At the the study of adsorption in HSE06+D4 (starting from r2SCAN's structures) level, a (100)-oriented surface of monoclinic AlZn4CuS6 (No. 4) shows a CO adsorption energy (HSE06+D4) of -0.65 eV.
According to r2SCAN+D4, ThTe2 (Pnma) has a K0 of 67 GPa.
At the r2SCAN level, LaYPb6 (Fm-3m) shows an atomic volume of 29.6 Å³ per atom.
According to r2SCAN, orthorhombic GaO (No. 44) has a theoretical density of 4.65 g/cm3, an energy relative to competing phases of 37 meV atom⁻¹ and a cohesive energy per atom of 4.57 eV per atom.
At the r2SCAN+rVV10 level, a (11-20)-oriented surface of rhombohedral CdMgCa3Sb2Te2 (No. 160) shows an E_surf of 0.77 J/m2.
According to r2SCAN, a (111)-oriented surface of monoclinic BeMn15Ca7BaP16 (No. 8) (remark: may be polar) has an E_surf of 0.85 J/m2.
According to r2SCAN, a (411)-oriented surface of c-Zr3N4 (No. 220) (remark: may be polar) has an E_surf of 2.24 J/m2.
At the r2SCAN level, BaSnAs2 (C2/c) (no spin) shows an atomic volume of 32.0 Å³ per atom.